First-principles data

We ran HSE06 (relaxed in HSE06) on Cl-doped amorphous Ga-Zn-O (one Cl_O, Ga:Zn = 1:5) (at an O site originally bonded to Zn at 1.96 Å, Zn at 2.00 Å, Zn at 2.02 Å, Zn at 2.03 Å) (remark: a learned potential made the glass; not checked against measurements; one site in one model) and found that its Fermi level, counted upwards from the conduction band minimum, at which the ion takes two electrons and parts into a neutral O vacancy and a distant ion (charge +1) is 0.42 eV.

When In_Ti in a-TiSi (mean over sites) is calculated with RPBE on r²SCAN geometries (remark: not checked against measurements; a learned potential made the glass; only 2 sites gave a value; sites were chosen for an easy hop of the host's atom), the Em into a neighbouring V_Ti is 0.23 eV and the difference in vacancy-mediated diffusion activation energy from Ti self-diffusion, taken as barrier difference less vacancy binding energy is -0.67 eV.

When the decomposition of NbF5* to NbF4* + F* over silicon-terminated NbSi2(10-12) with preadsorbed chlorine (7.8 atoms/nm²) (1.53 nm² cell) is calculated with optB88-vdW//rev-vdW-DF2 (remark: the same calculation in rev-vdW-DF2 missed its lab check on clean surfaces' barriers; the surface itself rearranges; the layer rearranges into a lower form than its reference; the layer has a lower arrangement that the search missed; counts from the reactant's rearranged layer), the forward barrier Ea,fwd, referenced to the adsorbed reactant is 0.57 eV.

We ran LAK on r²SCAN geometries on an O atom (bonded to 1 Ga and 3 Zn; 2.84 Å from the defect) at an O vacancy (charge +2; the missing O was bonded to 2 In and 2 Zn; nearest metals In at 2.1 Å, Zn at 2.4 Å, In at 2.5 Å, Zn at 2.7 Å and Zn at 2.9 Å) in amorphous mixed oxide of indium, gallium and zinc in the atomic proportions 5:1:3 (remark: such values missed their lab check; a learned potential made the glass; includes a lasting rearrangement of the glass) and found that its C_Q(¹⁷O) is -1.19 MHz.

When one H2 molecule in Si52N56H16 supercell representing Si-rich amorphous SiN:H with 13 at% H (at one cell's bottleneck, in a ring of 7 Si and 6 N atoms, centred 1.87 Å from the nearest atom of the undisturbed glass, closest contact H to Si 1.97 Å) is calculated with r²SCAN+rVV10 (remark: the glass is a bond-switching model), the hop length d over the migration barrier is 6.1 Å, the largest net host-atom displacement for the hop across the barrier is 0.2 Å, the activation energy for that single hop out of the shallower well (coarser computational settings) is 1.23 eV and the diffusion barrier of that individual hop from its more stable site, with coarser settings is 1.55 eV.

When Be_B-doped cubic BN (F-43m) at 3.12% B-site occupancy (2.7×10^21 cm^-3) (periodic array of neutral dopants, at the undoped r2SCAN lattice, no spin-orbit coupling) is calculated with LAK on r²SCAN geometries (remark: the same calculation in HSE06 missed its lab check), the computed shift in band-gap energy when the undoped host is given as many holes, balanced by a uniform negative background charge is 0.054 eV, the Drude effective mass of the pure host with as many valence-band holes on a homogeneous negative background is 0.721 mₑ and the unscreened plasmon energy of the undoped host at matched hole density in a homogeneous neutralizing background is 2.25 eV.

We ran HSE06-D3(BJ)//r²SCAN+rVV10 on the ligand transfer F* + NbCl5 → Cl* + NbFCl4, which hands Cl to a top La atom (originally bonded to 9 F) on LaF3(0001) (1.33 nm² cell) (remark: r2SCAN+rVV10 missed its lab check on barriers; a higher saddle may lie on the way; a lower path may exist; a more strongly bound state lies off this path) and found that its overall activation energy with desorption included, taken as the largest climb from any state to a later one is 1.46 eV.

We ran HSE06 hybrid DFT on the Hf–Zr complex (HfAl–ZrAl) in wurtzite aluminum nitride (charge +1, spin 1/2, about C1 symmetry, nucleus: Al with 4 N at 1.87 to 1.91 Å, 3.09 Å from the atom with the most spin) and found that its aluminum-27 nuclear quadrupole coupling eQV_zz/h is -3.24 MHz, its quadrupolar asymmetry parameter ηQ is 0.52, its spin-up minus spin-down electron count in the atom's Voronoi cell is 0.066 electrons, its s contribution to the site's PAW-sphere spin magnetisation is -0.001 electrons, its PAW-sphere p spin population of the atom is 0.005 electrons and its d-orbital spin population in the atom's PAW sphere is 0.008 electrons.

We ran r2SCAN meta-GGA on manganese substituted on a Si site at the CSL interface between C54-type TiSi2(001) and N-terminated wurtzite AlN(000-1) (one solute atom per 0.79 nm², matched at 4:9 surface cells, rotated by 0.1°, AlN strained by 2.5% and 1.9%, with a the shortest axis and c the longest) (remark: not checked against measurements; an idealized interface, with no sites tried inside the AlN) and found that its E_seg at the most stable segregation site, relative to a substitutional site in bulk TiSi2 (negative if bound) is -1.73 eV.

We ran TASK on r²SCAN geometries on Te-doped GaP (F-43m, 3.9×10²⁰ cm⁻³, 1.56% of P sites substituted) (periodic array of neutral dopants, at the undoped r2SCAN lattice, no spin-orbit coupling) (remark: not checked against measurements) and found that its doped-to-undoped band velocity ratio at the Fermi surface, corrected for supercell band folding is 0.99, its unfolded spectral weight at the Fermi wave vector kF is 95 %, its Te-projected weight of the band at EF is 1.6 % and its projection of the pristine host band onto the atom the dopant replaces, at the Fermi surface is 0.6 %.

We ran binary-encounter-Bethe (BEB) theory on G0W0 levels//ωB97X-D3(BJ) on gaseous B(SH) (name: (sulfanyl)boron) (remark: not checked against measurements) and found that its total ionisation cross section σ_ion for 70 eV electrons is 6.20 Å², its total ionisation cross section σ_ion for 100 eV electrons is 5.78 Å², its total ionisation cross section σ_ion for 200 eV electrons is 4.30 Å², its total ionisation cross section σ_ion for 500 eV electrons is 2.40 Å² and its total ionisation cross section σ_ion for 1000 eV electrons is 1.43 Å².

We ran r²SCAN+rVV10 on the reaction Nb-O + H2S → Nb-SH + H-O of one molecule with one Nb-O bond in Nb2O5 with an amorphous structure (at one 1.94 Å bond picked as typical, with the attacked Nb bonded to 7 O, and the leaving O to 2 Nb at an angle of 166° to the bond) (remark: this method missed its lab check on reaction energies; a learned potential made the glass; other bonds change too; the search is unsure in glasses with a metal; the attacked bond doesn't fully break) and found that its reaction free energy ΔG (T = 25 °C, p = 1 bar for each gas) is 0.92 eV, its reaction free energy ΔG (T = 400 °C, p = 1 bar for each gas) is 1.60 eV and its reaction free energy ΔG (T = 900 °C, p = 1 bar for each gas) is 2.47 eV.

We ran r²SCAN on HSE06 geometries on the S–Ti complex (SO–TiHf) in monoclinic hafnium oxide (P21/c) (charge -2, spin 1, on the O site with 3 Hf at a mean 2.08 Å, about C1 symmetry, nucleus: Ti with 6 O at 2.16 to 2.31 Å and 1 S at 2.33 Å, part of the defect and with the most spin) and found that its spin-up minus spin-down electron count in the atom's Voronoi cell is 1.478 electrons.

When the F–La complex (FO–LaAl) in α-alumina (charge 0, spin 1/2, about C1 symmetry, nucleus: Al with 5 O at 1.78 to 2.07 Å, 2.79 Å from the atom with the most spin) is calculated with PBEsol on HSE06 geometries (remark: this charge is never the stable one; the isotropic part lacks core polarization), the isotropic ²⁷Al HFCC is 80.8 MHz and the ²⁷Al dipolar hyperfine coupling b (A∥ = a_iso + 2b) is 5.09 MHz.

When the reaction RuO(cymene)* → RuO* + cymene* on Ru(10-11) (cymene: p-cymene) is calculated with rev-vdW-DF2 (remark: this method missed its lab check; an adsorbate's ring lies on the surface, and has nearly left its metal; the barrier may be far too high, as the path may not begin at the reactant's lowest pose), the forward barrier Ea,fwd, referenced to the adsorbed reactant is 0.75 eV.

We ran r2SCAN meta-GGA on an Ag-on-Mo substitution (AgMo) in hexagonal molybdenum monocarbide (P-6m2) (remark: not checked against measurements) and found that its heat of solution of silver (references: bulk Ag and bulk Mo) is 5.25 eV.

When the reaction Ir(MeCp)(chd)* + O* → Ir(cyclo[C(CH2)CHCHCHCH])(chd)* + OH* on Ir(211) precovered with 7.7 O per nm² (1.82 nm² cell, chd: 1,3-cyclohexadiene) is calculated with r²SCAN+rVV10//rev-vdW-DF2 (remark: the same calculation in rev-vdW-DF2 missed its lab check on clean surfaces' barriers; the barrier may be too low, as DFT didn't follow the whole path; it binds differently on the clean surface; the clean surface's cell may differ in width), the ΔΔE_TS (covered − clean, each vs. gas phase) is 2.34 eV.

We ran HSE06 ΔSCF on r²SCAN geometries on a Ga atom (neighbours O at 1.82, 1.91, 1.94 and 2.03 Å; H at 1.62 Å; nearest metal Ga at 2.99 Å; 1.62 Å from the defect) at interstitial H (charge -1; as H on metal; nearest metals Ga at 1.6 Å, In at 2.0 Å, Ga at 2.7 Å, In at 2.7 Å and Ga at 3.3 Å) in amorphous In-Ga-O with In:Ga = 1:1 (remark: not checked against measurements; a learned potential made the glass; usually not the lowest form at this charge; without the cell's charged background, about 0.2 eV higher per unit of positive charge) and found that its Ga 2p core-level binding energy shift relative to the Ga average in the defect-free film is -0.35 eV.

We ran HSE06 + transition-state theory with r²SCAN prefactors on H_O (one H on an O site) in amorphous In-Al-Zn oxide with In:Al:Zn = 3:1:2 (mean over sites) (remark: a learned potential made the glass; not checked against measurements; in r2SCAN it would probably ionise first at some sites) and found that its log10 hopping rate [s⁻¹], easiest (lowest-Ea) H hop among metals, charge +1, 100 °C is -5.0, its log10 hopping rate [s⁻¹], easiest (lowest-Ea) H hop among metals, charge +1, 250 °C is 0.3 and its log10 hopping rate [s⁻¹], easiest (lowest-Ea) H hop among metals, charge +1, 400 °C is 3.2.

When the reaction Ti(N(CH3)2)2Cl2* → Ti(CH3NCH2)(N(CH3)2)Cl2* + H* on Si-terminated C54-TiSi2(111) precovered with 8.8 Cl per nm² (1.36 nm² cell) is calculated with harmonic transition-state theory on r²SCAN+rVV10//rev-vdW-DF2 (remark: the same calculation in rev-vdW-DF2 missed its lab check on clean surfaces' barriers; the surface itself rearranges; the layer rearranges into a lower form than its reference; the barrier may be too high, as the path starts above the reactants' lowest state; counts from the reactant's rearranged layer; the top may be too high, as its layer is in a higher form than the reactant's; the search may have missed a lower arrangement of the layer; may include a further rebuilding of the surface; may be too fast, as any rise to the separated fragments isn't counted), the lg(k_fwd/s⁻¹) at 200 °C is -5.0, the lg(k_fwd/s⁻¹) at 300 °C is -2.0 and the lg(k_fwd/s⁻¹) at 400 °C is 0.2.

We ran RPBE on a single Fe adatom at a close-packed step of fcc Co(100) (remark: the same calculation in r2SCAN+rVV10 missed its lab check on metal adatoms) and found that its Ead at the lower side of the step edge (isolated-atom reference, negative = stable) is -4.087 eV.

We ran r²SCAN with semicore states on an O atom (bonded to 2 Ga and 1 Zn at 1.82 to 1.96 Å) (the lower in coupling of 2 such) in amorphous Ga-Zn-O with Ga:Zn = 1:1 (defect-free, quenched sample 4) (remark: such values missed their lab check; a learned potential made the glass) and found that its C_Q(¹⁷O) is 5.70 MHz.

When a 3-atom Ni cluster on bare wurtzite ZnO(10-10) (lowest form found, unreacted with the surface) is calculated with DFT (PBEsol) (remark: the same calculation in r2SCAN+rVV10 missed its lab check; rests on an intact structure that is metastable against reacting with the surface; a cluster changed between flat and heaped in this method; the heaped form may be barely stable, or a saddle), the energy per metal atom referenced to the bulk phase of the metal is 1.79 eV and the Eb = (E_slab + n E_atom − E_cluster/slab)/n is 3.67 eV.

We ran r²SCAN on HSE06 geometries on Hf on Y's site next to interstitial O in cubic Y2O3 (Ia-3) (charge 0, spin 1/2, on the Y site with 6 O at a mean 2.28 Å, about C1 symmetry, nucleus: O with 4 Y at 2.23 to 2.32 Å, 2.82 Å from the atom with the most spin) (remark: this charge is never the stable one) and found that its CQ(¹⁷O) is -0.78 MHz and its spin-up minus spin-down electron count in the atom's Voronoi cell is 0.031 electrons.

We ran TASK on a three-N-backbonded Ga dangling bond plus SH near the interface between SiO2 and the polar faces of Al0.25Ga0.75N (0.6 Å into the Al0.25Ga0.75N from interface 1, the metal face, (0001), of Al0.25Ga0.75N against SiO2) (remark: one site in one model; a lower structure may be missing; the passivant also bonds to other atoms; the passivant doesn't stay bonded at the defect; the defect moves or rebonds away from this site; its depth differs with its charge; the same calculation in HSE06 missed its lab check) and found that its energy of the +2/+1 transition level relative to the valence-band edge of Al0.25Ga0.75N is 0.42 eV.

We ran r2SCAN meta-GGA on Sn segregant at the Ta-terminated Mo(110)/WC-type TaN(0001) coincidence interface (one solute atom per 1.05 nm², matched at 15:14 surface cells, rotated by 0.4°, TaN strained by 1.4% and -0.7%) (remark: not checked against measurements; an idealized interface, with no sites tried inside the TaN) and found that its minimum segregation energy over all sites, relative to a substitutional site in bulk Mo (negative if bound) is -0.46 eV.

When a Ga atom (bonded to 4 O; 3.83 Å from the defect) at an O vacancy (charge 0; the missing O was bonded to 3 In and 1 Ga; nearest metals In at 1.7 Å, Ga at 2.1 Å, In at 2.3 Å, In at 2.4 Å and Ga at 3.0 Å) in amorphous In-Ga-O with In:Ga = 1:2 is calculated with r2SCAN meta-GGA (remark: not checked against measurements; a learned potential made the glass; with the core hole its sign may differ), the initial-state ΔBE(Ga 1s) vs. the Ga mean in the defect-free film is 0.26 eV and the initial-state Ga 1s core-level binding energy shift relative to the same atom in the defect-free structure is 0.25 eV.

We ran rev-vdW-DF2 on SiHCl2 adsorbed on Ru/Si-terminated CsCl-type RuSi(110) precovered with 2.1 tmm per nm² (0.97 nm² cell, tmm: trimethylenemethane) and found that its d_min(Si–Ru), adsorbate Si to surface Ru is 2.33 Å, its d_min(Cl–Ru), adsorbate Cl to surface Ru is 2.59 Å, its max. Cl-Si bond length (adsorbate) is 2.24 Å and its Si–H bond length in the adsorbate is 1.50 Å.

We ran HSE06 on r²SCAN geometries on interstitial N at the Si core of the basal 90° Shockley partial in hexagonal silicon carbide (P63mc) (4H polytype, Burgers vector 1/3⟨1-100⟩, line along ⟨11-20⟩, glide plane (0001), core structure: glide set, with the double-period reconstruction, one defect per 12.3 Å of line) (remark: the same calculation in r2SCAN missed its lab check in Si) and found that its defect–dislocation binding energy at EF = EV + 0.6 eV, positive for attraction is 3.84 eV and its defect–dislocation binding energy at EF = EV + 2.91 eV, positive for attraction is 2.96 eV.

When an ordered monolayer of the carboxylic acid C13H23F3O2 (R-COOH → RCOO* + ½ H2, R = 12,12,12-trifluorododecyl) on clean NiAl(110) (3.46 molecules per nm², 2 per cell) is calculated with optB88-vdW on rev-vdW-DF2 geometries (remark: not checked against measurements; noisy by about 0.05 eV), the Φ_bare is 4.88 eV.

When fluorinated anatase TiO2(001) with 4.7 terminal F per nm², after adsorption of 0.8 HF per nm² (1.28 nm² cell) is calculated with r²SCAN+rVV10 (remark: a rebuilt layer, which a real surface needn't reach; from a provisional projection), the bond-averaged F-Ti ICOHP for added F atoms with Ti coordination number 2 is -3.22 eV and the average F–Ti ICOBI of added F atoms coordinated to 2 Ti is 0.39.

We ran HSE06 hybrid DFT on Zn_Al point defect close to the interface of amorphous Al2O3 on amorphous InGaZnO4 (0.4 Å into the amorphous Al2O3 from interface 2, at a site bonded to 4 O) (remark: one site in one model; involves a charge at which the stack's own anions bond to each other; this method missed its lab check; includes rebonding) and found that its configuration coordinate displacement ΔQ for the +1/-1 transition is 17.1 amu^½ Å.